Calculated properties

Crystal, Functional, Work of separation [J/m^2], Smallest cross-interface atomic separation [Å], Dipole-induced potential shift at the interface [eV]
Imma Zn2SnO4(001) [spinel (100)] on I-42d CuInSe2(101), r²SCAN+rVV10, 0.75, 1.95, -0.37